Calculated properties

With DFT-PBEsol, we obtain for Al_2 cluster on the clean RuO$_{2}$(110) surface (energetically best mounded or standing shape) (remark: the slab's magnetism may be an artefact; the heaped form may be barely stable, or a saddle) a d$_{min}$(Al-Al) in the cluster of 2.78 angstrom, a shortest bond length to surface O of 1.79 angstrom, a Bader net charge on the supported cluster (positive = electron-deficient) of 1.70 e, a total Hirshfeld spin moment of the cluster of 0.0 μ_B and a cluster adhesion energy referenced to the unrelaxed gas-phase cluster in its supported shape (positive means bound) of 4.82 eV.